Computed values

- tetragonal potassium lithium nickel oxide (KLi2NiO2) (space group I4/mmm): HISS (remark: doubtful) theoretical E_g 4.19 eV
- orthorhombic copper gallium aluminum telluride (Cu2GaAlTe4) (space group Fmm2): DFT (PBEsol) cell volume per atom 26.8 A^3/atom
- NbNi8, (100) film, about 11 Å thick ({110} on the underlying cubic axes), with Pd for the outermost Ni: DFT (LDA) density of states N(E) averaged over approximately E_F ± 0.2 eV 1.443 states/eV per atom
- TaPd (space group P4/nmm), Bi substituting for Pd, 1 in 16: hybrid DFT (HSE06) density of states N(E) averaged over approximately E_F ± 0.4 eV 0.485 states/eV per atom
- Sc14HfTi (space group Amm2), neutral Hf interstitial, 32-atom cell: optB88-vdW density of states N(E) averaged over approximately E_F ± 0.4 eV 1.515 states/eV per atom
- tetragonal Ru-Pd-Ga compound RuPdGa2 (space group P4/mmm): DFT (PBEsol) softest optical mode frequency at q = 0 (negative if unstable) 90.34 cm⁻¹
- BaCuPS4 (space group I-4): DFT (r2SCAN) formation energy per atom -0.99 eV/atom
- In4GaTe4Se (space group Imm2), (100) surface, 6.4 Å film: hybrid DFT (HSE06) density of states N(E) averaged over approximately E_F ± 0.2 eV 0.361 states/eV per atom